formula, symmetry, system, theory, remark, result
baddeleyite (O2Zr), -, lanthanum–lanthanum defect pair (La_Zr–La_Zr), r2SCAN meta-GGA, -, binding energy of the complex for (La_Zr–La_Zr)²⁻ formed from La_Zr¹⁻ + La_Zr¹⁻ (energy released on pairing) -0.04 eV
4H-SiC, P63mc, As on Si's site next to F on C's site, HSE06 hybrid DFT, -, binding energy of the complex for (As_Si–F_C)²⁺ formed from As_Si¹⁺ + F_C¹⁺ (energy released on pairing) 0.99 eV; binding energy of the complex for (As_Si–F_C)¹⁺ formed from As_Si¹⁺ + F_C⁰ (energy released on pairing) 1.88 eV; binding energy of the complex for (As_Si–F_C)⁰ formed from As_Si¹⁺ + F_C¹⁻ (energy released on pairing) 2.46 eV
alpha-Al2O3, R-3c, Ge on Al's site next to Ti on Al's site, r2SCAN meta-GGA, some electrons of Ge_Al(-3) may be the host's own, binding energy of the complex for (Ge_Al–Ti_Al)⁴⁻ formed from Ge_Al³⁻ + Ti_Al¹⁻ (energy released on pairing) -0.20 eV
zircon-type HfO4Si, -, nitrogen–vacancy defect pair (N_O–V_O), r2SCAN meta-GGA, the host may rearrange around N_O–v_O(+6); N_O–v_O(+6) may not be converged, binding energy of the complex for (N_O–V_O)⁶⁺ formed from N_O⁴⁺ + V_O²⁺ (energy released on pairing) -1.50 eV